Computed values

[PBE] MoC2 (P6_222): mean atomic volume = 8.8 A^3/atom
[PBE0] 1T-HfSe2 (P-3m1): theoretical E_gap = 1.64 eV [experimental value: band gap = 1.13 eV]